Relaxed structures from a DFT study of these cases:
- N on O's site with added F near the interface of amorphous SiO2 on amorphous InGaZnO4
- N on O's site near the interface of amorphous SiO2 on amorphous InGaZnO4

They can include metastable forms and reference structures, such as a clean host or a free molecule. Learned potentials proposed many of the starting structures, and made any amorphous part.

A periodic cell (FGa20In20NO149Si35Zn20, charge +3, net moment 1 μB), relaxed in r2SCAN:
246
Lattice="11 0 0 0 11 0 0 0 26.3236" pbc="T T T"
Si 9.313 10.086 0.118
O 4.74 10.277 0.106
O 7.626 9.977 0.188
O 6.732 1.899 0.405
O 9.76 0.553 0.519
O 1.551 7.478 0.512
Zn 8.836 2.159 0.591
O 4.659 3.762 0.577
Zn 0.454 5.795 0.563
Ga 6.28 0.164 0.723
O 2.177 2.506 0.725
O 2.087 10.41 0.807
In 5.407 5.811 0.902
O 9.54 6.012 0.987
O 6.62 7.499 1.165
O 9.997 9.04 1.189
Zn 3.034 3.874 1.947
In 8.611 7.57 1.875
Ga 0.939 8.733 1.874
In 1.91 1.002 2.176
O 9.07 3.198 2.199
O 1.079 4.73 2.179
O 6.062 10.804 2.5
Zn 4.608 9.386 2.631
O 4.316 5.426 2.679
O 2.728 8.458 2.829
Ga 10.72 3.61 2.852
O 0.001 7.474 3.082
O 0.751 10.257 3.13
O 6.028 2.858 3.17
O 3.514 10.935 3.329
O 0.498 2.032 3.362
O 3.176 2.551 3.449
Zn 7.868 2.461 3.474
Zn 3.68 7.004 3.745
O 8.179 8.525 3.688
Ga 5.564 4.528 3.768
Zn 0.849 5.899 3.846
Zn 7.408 10.265 3.836
O 7.034 5.64 3.928
In 5.039 1.219 3.981
Ga 2.258 9.832 4.148
O 8.562 0.803 4.232
O 5.154 8.255 4.235
O 10.383 4.511 4.499
In 10.655 0.582 4.609
In 9.983 8.126 4.778
Zn 6.844 7.413 4.859
O 2.415 6.148 4.963
Ga 2.564 2.195 5.156
In 8.415 4.919 5.348
O 6.198 10.914 5.282
O 1.763 0.551 5.421
O 4.792 4.599 5.445
O 7.3 3.123 5.596
O 2.687 8.996 5.704
O 10.645 9.8 5.712
O 4.274 1.89 5.929
O 8.625 6.946 5.904
Zn 5.027 9.334 5.93
O 0.199 7.019 6.169
O 1.859 3.532 6.294
Zn 10.843 3.553 6.271
Ga 3.164 4.956 6.26
In 7.882 1.173 6.354
O 10.082 1.735 6.359
Ga 1.929 7.51 6.521
Ga 5.652 3.477 6.702
O 6.171 7.928 6.883
O 9.443 4.659 7.24
In 2.054 10.457 7.255
O 3.196 6.416 7.423
O 8.184 10.281 7.379
Ga 9.983 6.49 7.483
Zn 10.04 10.107 7.475
O 6.157 1.811 7.637
O 4.291 10.14 7.563
Ga 4.521 0.961 7.665
O 6.523 4.852 7.748
O 3.995 3.898 7.864
Zn 5.288 6.563 8.021
Ga 7.465 8.685 7.955
O 1.619 8.595 8.178
O 2.759 1.245 8.262
Zn 10.364 1.679 8.41
Ga 2.39 3.042 8.398
O 8.473 2.164 8.522
O 0.356 10.985 8.473
Ga 7.946 3.988 8.648
O 8.794 7.491 8.597
O 0.442 6.116 8.729
O 0.565 3.204 8.791
In 2.341 6.978 9.422
Ga 6.796 1.482 9.453
O 4.422 7.627 9.486
O 5.034 0.707 9.691
Ga 10.84 4.668 9.662
O 6.91 9.125 9.682
Zn 4.869 4.134 9.777
O 9.005 4.961 9.844
In 4.805 9.607 9.793
Zn 0.898 9.642 9.979
O 6.621 3.277 10.062
O 3.134 3.085 10.202
Ga 8.195 6.638 10.225
O 6.467 6.147 10.54
O 3.593 5.578 10.593
O 2.825 10.099 10.689
In 3.031 1.129 10.781
O 10.319 10.454 10.826
O 7.569 0.708 10.944
O 1.391 8.017 11.072
In 8.381 9.746 11.062
O 0.577 5.007 11.328
Ga 4.912 6.745 11.318
O 9.697 2.571 11.487
Zn 2.431 4.295 11.524
O 9.064 7.556 11.556
Ga 10.57 0.967 11.877
O 1.26 1.682 11.935
In 7.68 2.534 11.969
O 4.791 8.526 12.032
N 7.998 4.844 12.203
In 0.143 6.957 12.347
Zn 10.66 3.862 12.621
In 2.709 9.007 12.698
O 3.636 1.073 12.8
O 5.792 2.767 12.821
O 7.591 9.511 12.984
F 7.307 5.467 13.132
O 4.534 5.749 13.147
O 9.892 0.065 13.408
O 2.134 6.96 13.437
O 2.429 4.223 13.463
Si 5.011 1.488 13.55
O 10.181 5.552 13.618
Zn 8.527 7.911 13.589
Ga 5.76 9.192 13.557
O 5.94 0.18 13.669
O 10.428 8.423 13.714
O 1.367 10.253 13.725
Si 3.051 5.708 13.88
In 1.97 1.972 13.957
Zn 7.902 0.186 14.05
O 8.249 2.119 14.085
O 10.9 2.693 14.126
Si 10.842 9.93 14.147
O 6.596 7.713 14.42
In 5.275 4.116 14.533
O 4.068 9.265 14.485
O 4.493 2.248 14.882
Si 9.53 2.589 15.003
Si 9.786 5.513 15.2
O 8.66 6.694 15.417
O 9.154 4.073 15.538
O 3.471 5.591 15.473
O 6.485 5.231 15.598
Si 7.004 6.726 15.651
O 10.39 10.077 15.713
O 1.955 2.011 15.967
O 0.077 5.762 16.115
Si 4.051 9.705 16.071
O 9.779 1.597 16.246
O 5.409 10.56 16.268
O 7.907 10.854 16.375
O 2.756 10.56 16.481
Si 9.529 0.057 16.665
O 4.447 3.799 16.995
Si 2.416 1.016 17.142
Si 3.558 5.152 17.064
O 6.627 7.395 17.06
O 4.192 8.447 17.056
Si 6.516 0.209 17.224
O 6.267 1.81 17.323
O 2.067 4.936 17.624
Si 0.562 5.557 17.642
Si 4.946 2.56 17.929
Si 5.237 7.532 17.889
O 3.726 1.506 17.974
O 4.418 6.142 17.999
O 1.224 0.907 18.217
O 9.864 10.794 18.205
O 0.605 7.039 18.283
O 10.554 4.599 18.468
O 6.506 10.579 18.708
Si 10.874 0.74 19.075
O 10.054 2.119 19.271
O 5.728 8.135 19.309
O 5.347 3.14 19.381
O 2.629 8.155 19.604
Si 1.185 7.426 19.732
Si 10.322 3.63 19.752
Si 5.885 9.657 19.895
O 4.36 10.03 20.31
O 3.122 4.022 20.403
O 0.239 0.077 20.486
O 0.189 8.44 20.499
O 1.377 6.066 20.573
O 0.65 3.56 20.653
Si 4.703 3.887 20.657
O 9.11 4.171 20.705
O 5.247 5.405 20.847
Si 3.353 8.89 20.865
Si 1.784 4.597 21.08
O 6.745 9.801 21.244
Si 0.617 9.766 21.342
O 4.08 7.726 21.75
O 2.196 9.652 21.698
O 4.976 3.039 22.002
Si 5.018 6.446 22.066
Si 8.829 3.99 22.288
O 6.497 6.968 22.422
O 7.546 3.057 22.538
O 1.936 4.698 22.68
O 10.844 9.836 22.737
Si 6.759 10.387 22.776
O 6.076 0.852 22.856
O 8.914 8.055 22.874
Si 6.111 2.449 22.983
O 10.165 3.424 23.003
O 8.553 5.419 23.082
O 8.338 10.623 23.112
Si 7.859 6.904 23.239
O 4.375 5.594 23.321
Si 9.447 9.499 23.421
O 6.081 9.394 23.837
Si 2.936 5.055 23.882
O 5.776 2.898 24.513
Si 10.591 3.421 24.566
O 2.353 6.324 24.727
O 0.76 2.341 24.82
O 2.993 3.693 24.784
O 7.57 6.948 24.851
O 9.717 9.466 25.01
O 3.011 0.912 25.141
O 2.836 9.075 25.067
O 10.903 4.92 25.169
O 9.163 3.152 25.34
Si 2.272 2.365 25.422
In 8.708 5.269 25.591
In 6.17 8.463 25.624
Si 2.75 7.562 25.692
Si 3.148 10.458 25.894
Si 5.957 3.219 26.082
O 4.305 7.278 26.177
O 6.898 4.55 26.32

A periodic cell (FGa20In20NO149Si35Zn20, charge +3, net moment 1 μB), relaxed in r2SCAN:
246
Lattice="11 0 0 0 11 0 0 0 26.3236" pbc="T T T"
O 6.925 4.586 0.005
Si 9.372 10.097 0.061
O 4.763 10.331 0.134
O 7.678 10.011 0.199
O 9.886 0.557 0.346
Zn 8.96 2.134 0.365
O 6.807 1.944 0.492
Zn 0.505 5.86 0.463
O 1.603 7.529 0.492
O 4.72 3.755 0.642
Ga 6.326 0.19 0.72
O 2.184 2.531 0.72
O 2.11 10.428 0.823
In 5.449 5.841 0.924
O 9.603 6.087 0.935
O 6.647 7.541 1.148
O 10.068 9.1 1.167
In 8.658 7.637 1.794
Ga 0.975 8.807 1.819
O 9.22 3.295 1.913
Zn 3.071 3.908 1.924
O 1.182 4.809 2.091
In 1.981 1.039 2.179
O 6.101 10.884 2.511
Zn 4.677 9.447 2.63
Ga 10.824 3.655 2.681
O 4.335 5.471 2.693
O 2.806 8.52 2.792
Zn 7.954 2.484 3.002
O 0.056 7.573 3.05
O 0.772 10.293 3.178
O 0.563 2.096 3.299
O 3.292 2.592 3.45
O 6.187 2.923 3.44
O 3.568 10.991 3.365
O 8.191 8.615 3.574
Zn 0.917 5.992 3.735
Zn 3.733 7.075 3.742
Ga 5.542 4.591 3.822
O 7.015 5.704 3.802
Zn 7.544 10.392 3.769
In 5.103 1.259 4.04
O 8.596 1.021 4.084
Ga 2.316 9.851 4.106
O 10.432 4.593 4.299
O 5.191 8.337 4.279
In 10.689 0.686 4.587
In 9.997 8.293 4.689
Zn 6.905 7.503 4.769
O 2.433 6.243 4.928
In 8.508 5.001 5.056
Ga 2.623 2.242 5.152
O 6.361 0.006 5.299
O 1.746 0.639 5.454
O 4.817 4.694 5.517
O 8.637 6.979 5.725
O 2.602 9.095 5.702
O 9.989 10.057 5.71
O 4.321 1.951 6.003
Zn 5.18 9.435 5.955
O 7.396 3.412 6.075
O 1.857 3.639 6.101
Zn 10.926 3.695 6.071
O 0.215 7.206 6.064
In 7.961 1.241 6.227
O 10.103 1.943 6.223
Ga 3.121 5.026 6.237
Ga 1.945 7.585 6.481
Ga 5.493 3.491 6.822
O 6.27 8.009 6.948
O 9.524 4.83 7.04
In 2.099 10.537 7.279
O 3.183 6.504 7.393
Ga 9.991 6.688 7.354
O 4.29 10.155 7.521
Zn 9.987 9.878 7.635
O 6.141 1.915 7.8
O 7.899 10.65 7.846
Ga 4.609 0.919 7.858
Ga 8.033 3.922 7.913
O 3.847 4.007 7.875
Zn 5.191 6.749 7.966
O 6.297 4.787 8.106
Ga 7.479 8.79 8.09
Zn 10.469 1.706 8.209
O 9.224 8.165 8.208
O 1.602 8.659 8.182
O 0.324 0.002 8.387
O 2.837 1.244 8.411
O 8.568 2.171 8.384
Ga 2.483 3.028 8.607
O 0.379 6.174 8.646
O 0.662 3.213 8.775
Ga 7.223 0.95 9.14
In 2.239 7.045 9.406
O 8.994 4.734 9.465
O 4.347 7.597 9.536
Ga 10.914 4.692 9.56
O 5.209 0.546 9.739
Zn 4.903 4.485 9.702
O 6.917 8.868 9.843
In 4.845 9.514 9.971
Zn 0.938 9.657 9.972
O 3.366 3.09 10.323
O 7.385 3.546 10.401
N 8.292 4.443 10.607
O 3.258 5.636 10.627
O 7.732 0.491 10.832
O 2.836 10.091 10.77
In 3.174 1.111 10.905
O 6.005 5.834 10.851
O 10.345 10.279 10.874
O 1.332 8.005 11.138
In 8.437 9.479 11.166
O 0.453 4.929 11.293
Ga 4.546 6.688 11.503
O 9.697 2.399 11.557
Zn 2.343 4.2 11.573
Ga 7.627 5.98 11.596
O 8.851 7.277 11.8
Ga 10.619 0.827 11.872
O 1.291 1.631 11.915
In 7.731 2.143 12.086
O 4.713 8.478 12.102
In 0.161 6.847 12.417
O 5.766 2.535 12.549
Zn 10.587 3.759 12.628
In 2.638 8.993 12.78
O 3.593 1.01 12.977
F 7.43 4.832 13.072
O 7.603 9.41 13.104
O 4.406 5.636 13.188
O 9.862 10.997 13.426
O 2.281 4.148 13.506
O 2.105 6.875 13.476
Si 5.042 1.433 13.58
O 10.162 5.442 13.641
Ga 5.733 9.104 13.628
O 5.933 0.084 13.65
O 10.453 8.372 13.724
Zn 8.558 7.856 13.802
O 1.334 10.262 13.795
In 1.885 1.905 14.009
Si 2.951 5.583 13.997
Zn 7.866 0.04 14.237
O 8.178 1.995 14.197
O 10.837 2.599 14.155
In 5.622 4.115 14.172
Si 10.812 9.887 14.185
O 6.516 7.539 14.391
O 4.04 9.186 14.54
O 4.82 2.352 14.867
Si 9.494 2.499 15.061
Si 9.753 5.41 15.219
O 8.603 6.585 15.428
O 9.116 3.982 15.588
O 3.351 5.563 15.557
O 6.356 5.146 15.691
Si 6.932 6.612 15.674
O 10.33 9.985 15.745
O 2.04 1.976 15.987
O 0.043 5.71 16.12
Si 4.029 9.655 16.122
O 9.779 1.514 16.3
O 5.392 10.525 16.265
O 7.889 10.788 16.405
O 2.723 10.495 16.509
Si 9.515 10.981 16.724
O 4.349 3.705 17.117
Si 3.529 5.076 17.111
O 6.607 7.359 17.056
O 4.194 8.422 17.128
Si 2.424 0.97 17.164
Si 6.485 0.161 17.254
O 6.263 1.753 17.391
O 2.03 4.917 17.702
Si 0.531 5.525 17.654
Si 5.23 7.466 17.922
O 3.747 1.373 18.03
Si 4.921 2.485 17.989
O 4.411 6.084 18.02
O 1.211 0.867 18.22
O 0.54 7.01 18.296
O 9.86 10.726 18.258
O 10.502 4.562 18.448
O 6.507 10.485 18.712
Si 10.879 0.705 19.095
O 10.046 2.077 19.276
O 5.743 8.055 19.346
O 5.338 3.034 19.457
O 2.593 8.131 19.587
Si 10.305 3.596 19.733
Si 1.149 7.404 19.732
Si 5.884 9.586 19.91
O 4.358 9.971 20.303
O 3.126 4.01 20.443
O 0.247 0.067 20.516
O 0.168 8.428 20.506
O 0.646 3.554 20.62
O 1.359 6.057 20.591
Si 4.704 3.842 20.694
O 9.078 4.139 20.665
Si 3.334 8.845 20.849
O 5.278 5.355 20.851
Si 1.772 4.585 21.084
O 6.741 9.775 21.256
Si 0.619 9.744 21.352
O 4.052 7.671 21.724
O 2.197 9.614 21.703
Si 5.019 6.416 22.045
O 4.965 3.039 22.074
Si 8.827 3.982 22.252
O 6.479 6.979 22.411
O 7.559 3.039 22.546
O 1.923 4.684 22.693
O 8.904 8.039 22.808
O 10.855 9.812 22.755
Si 6.765 10.381 22.776
O 6.089 0.845 22.863
O 10.212 3.465 22.914
Si 6.129 2.439 23.011
O 8.541 5.413 23.03
O 8.345 10.603 23.116
Si 7.856 6.891 23.199
O 4.383 5.579 23.312
Si 9.443 9.46 23.396
O 6.07 9.407 23.846
Si 2.94 5.067 23.875
Si 10.619 3.485 24.479
O 5.826 2.856 24.565
O 2.378 6.359 24.709
O 0.771 2.394 24.791
O 3.018 3.726 24.812
O 7.589 6.947 24.817
O 9.684 9.355 24.988
O 3.01 0.937 25.148
O 10.932 4.965 25.113
O 2.889 9.111 25.067
O 9.149 3.219 25.178
Si 2.273 2.396 25.415
In 8.743 5.294 25.578
In 6.211 8.465 25.605
Si 2.799 7.59 25.672
Si 3.177 10.489 25.901
Si 6.009 3.238 26.117
O 4.347 7.285 26.159

A periodic cell (FGa20In20NO149Si35Zn20, charge +3, net moment 1 μB), relaxed in r2SCAN:
246
Lattice="11 0 0 0 11 0 0 0 26.3236" pbc="T T T"
Si 9.303 10.082 0.112
O 4.718 10.261 0.135
O 7.617 9.965 0.178
O 6.725 1.889 0.408
O 9.741 0.549 0.525
O 1.554 7.463 0.513
Zn 8.824 2.158 0.611
O 4.653 3.749 0.582
Zn 0.449 5.785 0.568
Ga 6.274 0.154 0.72
O 2.172 2.487 0.733
O 2.055 10.384 0.814
In 5.407 5.798 0.898
O 9.534 6.009 0.988
O 6.604 7.498 1.172
O 9.996 9.038 1.178
Zn 3.031 3.864 1.949
In 8.602 7.572 1.863
Ga 0.949 8.739 1.856
In 1.903 0.991 2.186
O 9.069 3.204 2.211
O 1.088 4.724 2.177
O 6.073 10.802 2.498
Zn 4.633 9.381 2.611
O 4.325 5.413 2.675
O 2.773 8.454 2.815
Ga 10.732 3.603 2.852
O 0.027 7.482 3.066
O 6.039 2.851 3.179
O 0.755 10.231 3.159
O 0.482 2.01 3.35
O 3.524 10.933 3.31
O 3.173 2.547 3.455
Zn 7.88 2.464 3.5
Zn 3.71 6.992 3.726
O 8.197 8.559 3.663
Ga 5.576 4.523 3.767
Zn 7.416 10.29 3.845
O 7.038 5.648 3.908
Zn 0.859 5.907 3.851
In 5.038 1.217 3.986
Ga 2.287 9.817 4.128
O 5.194 8.232 4.248
O 8.577 0.814 4.268
O 10.41 4.522 4.484
In 10.675 0.591 4.662
In 10.017 8.182 4.746
O 2.45 6.15 4.948
Zn 6.887 7.427 4.853
Ga 2.579 2.21 5.171
In 8.45 4.932 5.325
O 6.18 10.897 5.273
O 1.778 0.562 5.427
O 4.808 4.589 5.443
O 7.331 3.148 5.599
O 2.721 9.011 5.698
O 8.616 6.965 5.802
O 10.612 9.827 5.779
O 4.281 1.889 5.937
Zn 5.04 9.341 5.938
O 0.236 7.018 6.093
O 10.142 1.826 6.345
O 1.892 3.558 6.297
Zn 10.891 3.637 6.291
Ga 3.196 4.971 6.272
In 7.937 1.214 6.377
Ga 1.964 7.508 6.474
Ga 5.664 3.492 6.714
O 6.248 7.958 6.884
O 9.485 4.765 7.221
In 2.037 10.474 7.247
O 3.222 6.45 7.402
Ga 10.069 6.586 7.491
O 8.171 10.477 7.515
O 6.163 1.835 7.63
Zn 10.034 9.785 7.617
O 4.296 10.135 7.567
Ga 4.54 0.958 7.671
O 6.542 4.898 7.716
O 4.014 3.924 7.889
Ga 7.538 8.781 7.934
Zn 5.37 6.592 8.066
O 1.611 8.613 8.165
O 2.766 1.242 8.267
O 9.251 8.064 8.274
Zn 10.372 1.661 8.354
Ga 2.42 3.049 8.424
O 8.507 2.231 8.478
O 0.304 10.961 8.497
Ga 7.95 4.029 8.608
O 0.502 6.099 8.697
O 0.583 3.205 8.779
Ga 6.859 1.467 9.416
In 2.351 6.975 9.397
O 4.418 7.606 9.485
Ga 10.838 4.676 9.626
O 5.073 0.687 9.685
O 9.006 5.054 9.748
O 6.905 9.032 9.661
Zn 4.904 4.16 9.833
In 4.825 9.583 9.77
O 6.659 3.266 10.023
Zn 0.93 9.607 9.95
O 3.175 3.075 10.225
O 3.48 5.59 10.624
O 6.281 6.003 10.583
O 2.84 10.084 10.673
In 3.088 1.113 10.799
O 10.358 10.354 10.836
O 7.64 0.661 10.892
Ga 8.048 6.113 10.939
In 8.379 9.637 11.009
O 1.382 8.012 11.071
O 0.512 4.986 11.323
O 9.73 2.514 11.413
Ga 4.799 6.699 11.4
Zn 2.361 4.253 11.52
O 9.019 7.492 11.609
Ga 10.594 0.936 11.819
O 1.284 1.643 11.91
In 7.695 2.513 11.948
O 4.763 8.492 12.048
N 8.058 4.673 12.269
In 0.159 6.926 12.365
Zn 10.568 3.836 12.604
In 2.703 8.999 12.706
O 3.617 1.021 12.848
O 5.768 2.689 12.76
O 7.584 9.464 12.953
O 4.506 5.697 13.167
O 9.886 0.013 13.327
F 7.353 5.119 13.382
O 2.13 6.921 13.423
O 2.386 4.184 13.46
Si 5.012 1.448 13.559
O 10.186 5.527 13.638
Zn 8.526 7.889 13.639
Ga 5.746 9.155 13.565
O 5.93 0.125 13.658
O 10.429 8.389 13.72
O 1.355 10.235 13.722
In 1.939 1.959 13.946
Si 3.018 5.654 13.902
Zn 7.897 0.143 13.967
O 8.231 2.049 14.086
O 10.859 2.65 14.098
Si 10.83 9.906 14.125
O 6.592 7.668 14.399
In 5.361 4.088 14.471
O 4.055 9.225 14.498
O 4.571 2.239 14.896
Si 9.504 2.547 14.999
Si 9.761 5.473 15.212
O 8.628 6.648 15.436
O 9.115 4.031 15.523
O 3.414 5.567 15.487
O 6.372 5.248 15.699
Si 6.97 6.712 15.67
O 10.343 10.075 15.674
O 1.97 2.014 15.95
O 0.046 5.715 16.133
Si 4.027 9.689 16.079
O 9.767 1.575 16.252
O 5.385 10.544 16.268
O 7.884 10.826 16.396
O 2.727 10.551 16.459
Si 9.5 0.036 16.664
O 4.408 3.766 17.021
O 6.602 7.447 17.05
Si 2.405 1.01 17.125
Si 3.542 5.126 17.068
O 4.152 8.447 17.086
Si 6.492 0.187 17.231
O 6.254 1.789 17.34
O 2.053 4.924 17.65
Si 0.543 5.525 17.658
Si 4.926 2.533 17.938
Si 5.212 7.525 17.893
O 3.716 1.465 17.976
O 4.413 6.126 17.987
O 1.205 0.916 18.192
O 9.869 10.759 18.193
O 0.566 7.01 18.296
O 10.538 4.561 18.481
O 6.47 10.553 18.715
Si 10.869 0.717 19.062
O 10.031 2.083 19.282
O 5.702 8.107 19.323
O 5.327 3.104 19.396
O 2.599 8.115 19.619
Si 1.15 7.395 19.744
Si 10.307 3.592 19.763
Si 5.855 9.632 19.902
O 4.328 9.998 20.32
O 3.106 4.016 20.408
O 0.255 0.051 20.465
O 0.159 8.415 20.509
O 1.331 6.035 20.588
O 0.637 3.52 20.664
Si 4.686 3.866 20.661
O 9.097 4.141 20.715
O 5.243 5.38 20.852
Si 3.328 8.853 20.875
Si 1.762 4.57 21.087
Si 0.601 9.744 21.339
O 6.716 9.781 21.25
O 2.173 9.611 21.715
O 4.061 7.693 21.759
O 4.95 3.024 22.013
Si 5.007 6.419 22.071
Si 8.813 3.968 22.297
O 6.482 6.95 22.433
O 7.525 3.044 22.55
O 1.921 4.67 22.688
O 10.815 9.843 22.725
Si 6.729 10.372 22.779
O 6.05 0.838 22.858
O 8.899 8.043 22.878
Si 6.089 2.434 22.988
O 10.147 3.402 23.015
O 8.543 5.403 23.088
O 8.306 10.607 23.119
Si 7.848 6.888 23.243
O 4.365 5.566 23.325
Si 9.426 9.492 23.416
O 6.046 9.384 23.844
Si 2.925 5.03 23.884
O 5.755 2.878 24.519
Si 10.58 3.403 24.576
O 2.343 6.304 24.726
O 0.747 2.321 24.831
O 2.981 3.672 24.793
O 7.564 6.936 24.857
O 9.711 9.467 25.004
O 2.828 9.058 25.073
O 2.994 0.889 25.155
O 10.895 4.902 25.175
Si 2.26 2.346 25.43
O 9.153 3.138 25.353
In 8.705 5.258 25.593
In 6.159 8.448 25.622
Si 2.747 7.541 25.688
Si 3.13 10.436 25.907
Si 5.948 3.205 26.084
O 4.303 7.257 26.166
O 6.89 4.537 26.316

A periodic cell (FGa20In20NO149Si35Zn20, charge +3, net moment 1 μB), relaxed in r2SCAN:
246
Lattice="11 0 0 0 11 0 0 0 26.3236" pbc="T T T"
Si 9.313 10.092 0.098
O 4.738 10.286 0.126
O 7.627 9.979 0.19
O 6.745 1.906 0.428
O 9.768 0.558 0.483
Zn 0.472 5.805 0.54
O 1.566 7.487 0.505
Zn 8.866 2.167 0.556
O 4.666 3.759 0.593
Ga 6.285 0.169 0.734
O 2.183 2.511 0.74
O 2.078 10.403 0.841
In 5.411 5.809 0.907
O 9.556 6.037 0.954
O 6.606 7.509 1.161
O 10.017 9.059 1.167
In 8.611 7.585 1.825
Ga 0.953 8.756 1.846
Zn 3.052 3.885 1.966
O 9.124 3.287 2.107
In 1.945 1.017 2.201
O 1.135 4.773 2.158
O 6.085 10.822 2.517
O 4.352 5.429 2.703
Zn 4.679 9.384 2.67
Ga 10.773 3.65 2.808
O 2.799 8.457 2.814
O 0.038 7.508 3.053
O 6.032 2.874 3.199
O 0.747 10.221 3.203
O 0.478 2.032 3.289
Zn 7.888 2.566 3.342
O 3.546 10.949 3.351
O 3.174 2.555 3.47
O 8.183 8.583 3.595
Ga 5.608 4.551 3.803
Zn 0.889 5.955 3.846
Zn 3.734 7.005 3.757
Zn 7.525 10.358 3.796
O 7.085 5.643 3.903
In 5.082 1.222 4.027
O 8.577 0.967 4.147
Ga 2.311 9.803 4.109
O 5.198 8.258 4.295
O 10.453 4.557 4.443
In 10.652 0.657 4.623
In 10.006 8.269 4.691
Zn 6.931 7.446 4.794
O 2.467 6.156 4.98
Ga 2.585 2.191 5.185
In 8.505 4.952 5.346
O 6.333 10.945 5.302
O 1.692 0.59 5.455
O 4.843 4.601 5.486
O 7.337 3.224 5.644
O 2.674 9.069 5.709
O 9.952 10.026 5.72
O 8.681 6.985 5.779
O 4.258 1.814 5.946
Zn 5.178 9.385 5.957
O 0.29 7.25 6.055
In 7.937 1.234 6.296
O 10.091 1.894 6.308
O 1.916 3.554 6.306
Zn 10.933 3.685 6.253
Ga 3.215 4.966 6.292
Ga 2.028 7.547 6.5
Ga 5.739 3.557 6.771
O 6.311 8.029 6.974
O 9.643 4.846 7.2
In 2.12 10.527 7.266
O 3.275 6.472 7.414
Ga 10.092 6.688 7.362
O 4.311 10.148 7.542
O 6.202 1.889 7.619
Zn 9.985 9.949 7.633
Ga 4.609 0.965 7.705
O 4.024 3.945 7.907
O 6.528 4.925 7.867
Zn 5.336 6.628 7.991
Ga 7.582 8.815 8.032
O 7.928 10.683 7.957
O 9.334 8.187 8.192
O 1.722 8.666 8.221
Zn 10.437 1.755 8.299
O 0.347 0.035 8.383
O 2.842 1.269 8.355
O 8.585 2.304 8.534
Ga 2.448 3.08 8.462
O 0.513 6.218 8.649
O 0.615 3.284 8.812
Ga 7.846 3.998 8.847
Ga 7.089 1.198 9.259
In 2.37 6.988 9.426
Ga 10.763 4.807 9.516
O 4.497 7.58 9.519
O 5.231 0.547 9.641
O 8.902 5.262 9.72
In 4.757 9.549 9.781
Zn 4.95 4.127 9.885
O 7.213 8.476 9.861
Zn 0.943 9.612 9.912
O 6.655 3.097 10.073
O 3.227 3.086 10.268
Ga 7.87 6.699 10.462
O 3.444 5.609 10.656
O 2.848 10.1 10.688
In 3.041 1.124 10.793
O 6.288 5.847 10.787
O 10.41 10.399 10.783
O 7.681 0.514 10.892
O 1.395 8.025 11.094
O 0.456 5 11.248
In 8.527 9.613 11.177
O 9.614 2.518 11.443
Zn 2.296 4.255 11.501
Ga 4.786 6.647 11.472
O 9.036 7.452 11.667
Ga 10.555 0.956 11.8
O 1.236 1.697 11.872
In 7.593 2.347 11.92
O 4.751 8.464 12.059
N 8.069 4.684 12.247
In 0.143 6.907 12.338
Zn 10.547 3.84 12.55
In 2.675 8.993 12.721
O 3.575 1.038 12.834
O 5.736 2.694 12.793
O 7.596 9.428 13.062
F 7.388 5.227 13.235
O 4.472 5.661 13.203
O 9.853 0.01 13.308
O 2.105 6.916 13.446
O 2.328 4.178 13.454
O 5.903 0.11 13.601
Si 4.973 1.427 13.558
O 10.194 5.516 13.632
Ga 5.737 9.124 13.574
Zn 8.544 7.842 13.688
O 10.453 8.402 13.699
O 1.344 10.289 13.716
In 1.878 1.921 13.936
Si 2.972 5.633 13.91
Zn 7.857 0.119 14.082
O 8.185 2.045 14.076
O 10.821 2.641 14.056
Si 10.817 9.926 14.105
O 6.525 7.609 14.415
In 5.263 4.043 14.545
O 4.035 9.224 14.495
O 4.541 2.171 14.922
Si 9.476 2.543 14.965
Si 9.767 5.459 15.2
O 8.623 6.638 15.412
O 9.107 4.027 15.504
O 3.389 5.529 15.496
O 6.444 5.162 15.639
Si 6.955 6.659 15.661
O 10.338 10.076 15.661
O 1.929 1.984 15.939
O 0.041 5.708 16.133
Si 4.021 9.678 16.077
O 9.749 1.578 16.225
O 5.386 10.535 16.246
O 7.876 10.83 16.363
O 2.724 10.53 16.476
Si 9.499 0.042 16.647
O 4.41 3.761 17.01
Si 2.385 0.998 17.118
Si 3.512 5.106 17.083
O 6.598 7.35 17.064
O 4.175 8.43 17.071
Si 6.484 0.178 17.218
O 6.242 1.777 17.34
O 2.028 4.888 17.663
Si 0.526 5.514 17.661
Si 4.913 2.52 17.939
Si 5.208 7.495 17.895
O 3.696 1.466 17.968
O 4.377 6.112 17.997
O 1.194 0.895 18.197
O 9.845 10.766 18.18
O 0.57 7.001 18.29
O 10.507 4.564 18.478
O 6.481 10.528 18.692
Si 10.852 0.712 19.058
O 10.021 2.082 19.274
O 5.706 8.092 19.316
O 5.313 3.099 19.392
O 2.601 8.117 19.602
Si 1.156 7.39 19.737
Si 10.291 3.591 19.759
Si 5.859 9.62 19.888
O 4.333 9.998 20.292
O 3.099 3.992 20.422
O 0.219 0.042 20.464
O 0.163 8.407 20.502
O 1.348 6.033 20.581
O 0.626 3.527 20.651
Si 4.682 3.861 20.665
O 9.08 4.138 20.708
O 5.227 5.381 20.837
Si 3.328 8.861 20.856
Si 1.756 4.565 21.09
O 6.716 9.782 21.236
Si 0.596 9.74 21.332
O 4.061 7.704 21.744
O 2.175 9.626 21.69
O 4.967 3.03 22.018
Si 5.001 6.424 22.056
Si 8.816 3.971 22.294
O 6.479 6.945 22.415
O 7.539 3.036 22.562
O 1.91 4.671 22.691
O 10.825 9.824 22.727
Si 6.738 10.373 22.767
O 6.055 0.837 22.854
O 8.893 8.041 22.856
Si 6.099 2.432 22.996
O 10.17 3.422 22.989
O 8.54 5.405 23.081
O 8.318 10.61 23.092
Si 7.842 6.89 23.232
O 4.356 5.574 23.31
Si 9.425 9.485 23.403
O 6.065 9.38 23.831
Si 2.918 5.048 23.881
O 5.765 2.871 24.53
Si 10.594 3.423 24.553
O 2.343 6.333 24.711
O 0.756 2.34 24.829
O 2.985 3.697 24.8
O 7.56 6.943 24.845
O 9.693 9.452 24.992
O 2.84 9.085 25.081
O 2.998 0.909 25.168
O 10.909 4.917 25.159
O 9.152 3.155 25.301
Si 2.265 2.368 25.438
In 8.712 5.265 25.577
In 6.161 8.462 25.619
Si 2.757 7.562 25.682
Si 3.145 10.458 25.92
Si 5.961 3.216 26.092
O 4.311 7.263 26.154
O 6.899 4.551 26.315
